transition-state theory on rev-vdW-DF2//r2SCAN+rVV10 run on amorphous SiO2 with 4.1 OH/nm², bis(ethylcyclopentadienyl)ruthenium adsorbed on a full inhibitor layer of (dimethylamino)trimethylsilane (bound by SiMe3(NMe2) + H* → SiC3H9* + C2H7N; 2.8 per nm²), less one molecule per cell,, 1.45 nm² supercell (remark: not checked against measurements; one patch of a glass that a learned potential made; the slab has a lower form; with estimated vibrations) finished: Arrhenius activation energy of molecular desorption at 250 °C = 0.57 eV, lg(k_des/s⁻¹), molecular desorption, T = 150 °C = 11.4, lg(k_des/s⁻¹), molecular desorption, T = 250 °C = 12.8